an antiparallel bilayer of CdI2-type ZnBr2 on SnSe2 in AbC AcB stacking, sites lettered from the bottom, anions in capitals, strained to a common lattice | r2SCAN+rVV10 (remark: not checked against measurements) | vdW gap d_vdW (atomic plane to atomic plane) 3.265 Å | electrostatic potential jump from the vacuum below to the vacuum above 99.9 mV | wavenumber of the rigid-layer breathing mode 26.8 cm-1 | net number of electrons transferred per unit area from the lower layer to the upper layer -2.81 ×10¹² cm⁻²
a bilayer of SnSSe (S-Sn-Se from the bottom) on HfSe2 in AbC AcB stacking, sites lettered from the bottom, anions in capitals, strained to a common lattice | r2SCAN+rVV10 (remark: not checked against measurements) | vdW gap d_vdW (atomic plane to atomic plane) 3.085 Å | electrostatic potential jump from the vacuum below to the vacuum above 300.8 mV | wavenumber of the rigid-layer shear mode 15.1 cm-1 | wavenumber of the rigid-layer breathing mode 28.1 cm-1 | net number of electrons transferred per unit area from the lower layer to the upper layer 0.97 ×10¹² cm⁻²